According to one-shot HSE06 on r2SCAN+rVV10 orbitals and geometries, a vacuum-separated HfO$_2$ (010) slab containing 6 cation layers and constructed from the monoclinic structure (space group P21/c) (both in-plane lattice parameters strained by +1.5%, bare faces) (remark: not checked against measurements) has a surface formation energy (mean of both faces, relative to the equally strained crystal) of 1.5 J/m², an energy relative to the unstrained bulk monoclinic (P21/c) phase of 437.2 meV per cation and a parent-crystal energy at the film's strain, referenced to the bulk monoclinic P21/c phase at zero strain of 5.3 meV per cation.
At the r2SCAN+rVV10 level, a free-standing (010) film of 6 cation layers cut from monoclinic (P21/c) Hf0.5Zr0.5O2 (Hf and Zr in alternate planes, at -1.5% biaxial strain, bare) (remark: not checked against measurements) shows a surface formation energy (mean of both faces, relative to the equally strained crystal) of 1.7 J/m², an energy relative to the unstrained bulk monoclinic (P21/c) phase of 463.2 meV per cation, a parent-crystal energy at the film's strain, referenced to the bulk monoclinic P21/c phase at zero strain of 12.1 meV per cation and an absolute value of the vacuum-level discontinuity across the film of 0.03 eV.
At the r2SCAN+rVV10 level, a freestanding ZrO$_2$ membrane with (201) faces and 8 cation layers, derived from the antipolar orthorhombic Pbca polymorph (Miller indices referred to a 10.1 × 5.3 × 5.1 Å cell, clean surface) (remark: not checked against measurements) shows a surface formation energy (mean of both faces) of 1.8 J/m², an E$_{rel}$ (reference: bulk monoclinic P21/c) of 539.4 meV per cation, an energy of the parent bulk crystal relative to the bulk monoclinic (P21/c) phase of 21.0 meV per cation and an absolute value of the vacuum-level discontinuity across the film of 0.00 eV.